With vdW-DF-C09, we obtain for neutral Ga_i in Ga4NP2As (space group P3m1) (periodic cell with 32 atoms) a near-Fermi-level density of states (DOS, window half-width ≈ 0.4 eV) of 0.102 states/eV per atom.
With DFT-PBEsol, we obtain for neutral O_i in hafnium germanide (HfGe) (space group Fm-3m) (periodic cell with 32 atoms) a near-Fermi-level density of states (DOS, window half-width ≈ 0.4 eV) of 0.276 states/eV per atom.
With DFT-PBEsol, we obtain for DyCu4In (space group F-43m) a near-Fermi-level density of states (DOS, window half-width ≈ 0.4 eV) of 1.165 states/eV per atom, a spin polarisation in the vicinity of the Fermi level of -78.80 % and a largest atomic spin magnetic moment of 4.749 Bohr magnetons.
With r²SCAN+D3(BJ), we obtain for a neutral Al-on-Cu antisite (next to 3 Al and 9 Cu) in Ag3Cu2Al3 (space group P3m1) (32-atom cell) a near-Fermi-level density of states (DOS, window half-width ≈ 0.4 eV) of 0.299 states/eV per atom.